{"compound": "tin on the gallium site with added fluorine near the interface of a-HfO2 on a-InGaZnO4", "system": "at a depth of 1.1 Å in amorphous InGaZnO4 from interface 1", "method": "HSE", "remark": "one site in one model; shallow levels aren't counted; the passivant doesn't stay bonded at the defect; includes a wider rearrangement of the stack", "stable charge state q at E_F = E_V (amorphous InGaZnO4) [e]": 2, "stable charge state at the CBM of amorphous InGaZnO4 [e]": 0.00}
{"compound": "near-interfacial O_i defect in an a-Al2O3/a-InGaZnO4 stack", "system": "z = 4.4 Å into a-InGaZnO4 (z = 0 at interface 1), nearest bonded atoms 2 O at q = +2, 2 Ga and 1 Zn at q = -2", "method": "TASK", "remark": "one site in one model; shallow levels aren't counted; includes a wider rearrangement of the stack; the defect moves or rebonds away from this site", "stable charge state q at E_F = E_V (amorphous InGaZnO4) [e]": 0.00, "stable charge state at the CBM of amorphous InGaZnO4 [e]": -2}
{"compound": "missing O atom with Se added, near the boundary of amorphous SiO2 on amorphous InGaZnO4", "system": "at a depth of 1.3 Å in amorphous InGaZnO4 from interface 1", "method": "HISS", "remark": "one site in one model; shallow levels aren't counted; the passivant doesn't stay bonded at the defect; includes a wider rearrangement of the stack; a more oxidized form may be more stable", "stable charge state q at E_F = E_V (amorphous InGaZnO4) [e]": 6, "stable charge state at the CBM of amorphous InGaZnO4 [e]": 0.00}